compound  space group  case  functional  result
FeCo  -  (010)-oriented slab, approx. thickness: 10 Å, orientation: {110} (parent cubic basis), substitution: Ru for outermost Fe  optB88-vdW  average DOS within approximately ±0.2 eV of the Fermi level 1.328 states/eV per atom; spin polarization near E_F -36.60 %; maximum site-projected spin moment 2.521 Bohr magnetons
tantalum nitride (TaN)  -  (11-20)-oriented slab, film thickness ~9 Å  PBE  average DOS within approximately ±0.2 eV of the Fermi level 0.529 states/eV per atom
Hf2CSi  Pmn21  (100) surface, 4.8 Å film  PBEsol  average DOS within approximately ±0.2 eV of the Fermi level 0.770 states/eV per atom
Mo2VGeSi5(010) surface  Cm  slab thickness = 6.8 Å  r2SCAN  average DOS within approximately ±0.2 eV of the Fermi level 0.473 states/eV per atom; spin polarization near E_F -29.82 %; maximum site-projected spin moment 1.537 Bohr magnetons
tungsten ditelluride (WTe2)  Pmn21  two-dimensional structure, 1L nanosheet  PBE+D3(BJ)  average DOS within approximately ±0.2 eV of the Fermi level 0.175 states/eV per atom
AuPdSn2  P-3m1  (11-20) surface, 4.2 Å film  PBEsol  average DOS within approximately ±0.2 eV of the Fermi level 0.400 states/eV per atom
lithium nickel oxide (LiNiO2)  I41/amd  (001) surface, slab thickness = 4.2 Å  PBEsol  average DOS within approximately ±0.2 eV of the Fermi level 0.697 states/eV per atom
C54-titanium disilicide(001) surface  -  slab thickness = 10.6 Å  PBEsol  average DOS within approximately ±0.2 eV of the Fermi level 0.582 states/eV per atom
Cu  -  (111) film, about 10 Å thick, with Pd for the outermost Cu  r2SCAN  average DOS within approximately ±0.2 eV of the Fermi level 0.379 states/eV per atom
NiPdSi(11-20) surface  P3m1  slab thickness = 4.0 Å  r2SCAN  average DOS within approximately ±0.2 eV of the Fermi level 0.801 states/eV per atom
V2N3  P-3m1  (10-10) surface, 9.6 Å film  r2SCAN  average DOS within approximately ±0.2 eV of the Fermi level 0.365 states/eV per atom
β-MnNi(110) surface  -  slab thickness = 4.1 Å  PBEsol  average DOS within approximately ±0.2 eV of the Fermi level 0.673 states/eV per atom; spin polarization near E_F -21.45 %; maximum site-projected spin moment 3.627 Bohr magnetons